DFT results

Formula	Symmetry	Method	Lowest optical phonon at the zone centre (negative if imaginary) [cm⁻¹]
PbSiP2	P3m1	PBE+D3(BJ)	57.14